Simulation summary

formula & symmetry & functional & result \\
\hline
PtCOI2 & C2/c, no. 15 & r²SCAN+D4 & ρ 5.44 g/cm3; decomposition energy (negative if stable) 96 meV/atom \\
CaPtIn2 & Cmcm, no. 63 & r²SCAN & ρ 8.51 g/cm3; decomposition energy (negative if stable) -52 meV/atom; crystal binding energy relative to isolated atoms 3.97 eV per atom; total density of states (TDOS) at EF 0.40 per eV per atom \\
MgNi2H3 & I4/mmm, no. 139 & GGA-PBE & ρ 5.02 g/cm3; decomposition energy (negative if stable) -39 meV/atom; crystal binding energy relative to isolated atoms 3.16 eV per atom; total density of states (TDOS) at EF 0.20 per eV per atom \\
C15b NdMgNi4 & - & GGA-PBE & ρ 7.49 g/cm3; decomposition energy (negative if stable) -44 meV/atom; total density of states (TDOS) at EF 0.89 per eV per atom \\
RbAg3S2 & P-3m1, no. 164 & r²SCAN+rVV10 & ρ 4.88 g/cm3; decomposition energy (negative if stable) 31 meV/atom; crystal binding energy relative to isolated atoms 3.21 eV per atom \\
Cs2Au4Si & F-43m, no. 216 & GGA-PBE & ρ 8.27 g/cm3; crystal binding energy relative to isolated atoms 3.01 eV per atom; total density of states (TDOS) at EF 0.14 per eV per atom \\
HfSn & P2_13, no. 198 & r²SCAN & ρ 10.99 g/cm3; decomposition energy (negative if stable) 98 meV/atom; crystal binding energy relative to isolated atoms 5.11 eV per atom; total density of states (TDOS) at EF 0.86 per eV per atom \\
delafossite AgNiO2 & R-3m, no. 166 & GGA-PBE & ρ 7.06 g/cm3; decomposition energy (negative if stable) -22 meV/atom; crystal binding energy relative to isolated atoms 3.96 eV per atom; total density of states (TDOS) at EF 0.46 per eV per atom \\
Cs2Pa(O2)F5 & P1, no. 1 & r²SCAN+rVV10 & ρ 5.58 g/cm3; crystal binding energy relative to isolated atoms 5.10 eV per atom \\
TmTaRu2 & Fm-3m, no. 225 & r²SCAN & ρ 13.62 g/cm3; decomposition energy (negative if stable) 49 meV/atom; total density of states (TDOS) at EF 0.123 per eV per atom \\
Na8Fe2O7 & R-3, no. 148 & r²SCAN & ρ 2.41 g/cm3; crystal binding energy relative to isolated atoms 3.71 eV per atom \\
Li3PS4 & R3c, no. 161 & r²SCAN & ρ 1.92 g/cm3; decomposition energy (negative if stable) 41 meV/atom; crystal binding energy relative to isolated atoms 3.53 eV per atom \\